Calculated properties

Calculations on a C atom (in C6H20HfN3O3Sn; bonded to 3 H and N; C-N 1.45 Å; one of 4 alike) of the adsorbed product of the step Sn-O-H* + Hf(NMe2)4 → Sn-O-Hf(NMe2)3* + HNMe2 (earlier: SnCl4 binds at O-H and loses Cl as HCl, then H2O replaces the grafted group's Cl with OH, releasing HCl (three times)) on α-cristobalite SiO₂ (101) with silanol number αOH = 4.9 nm⁻² (single silanols) (areal coverage of 0.61 per square nanometer) with r²SCAN ΔSCF on r²SCAN+rVV10 geometries (remark: not checked against measurements; the product may have lower forms) yield a core-level C 1s binding-energy shift (relative to C bonded to 3 H and N in gaseous Hf(NMe2)4) of 0.10 eV, an initial-state part of the C 1s shift (relative to C bonded to 3 H and N in gaseous Hf(NMe2)4) of 0.64 eV and a final-state (screening) part of the C 1s shift (relative to C bonded to 3 H and N in gaseous Hf(NMe2)4) of -0.54 eV.